According to PBEsol+SOC, InTlFr2I3Br in Pm (remark: doubtful: it includes the strain energy of another functional's geometry) has an energy of mixing ΔE_mix (reference states: Fr2Tl2I3Br and Fr2In2I3Br, both in space group Pm) of -0.039 meV per atom.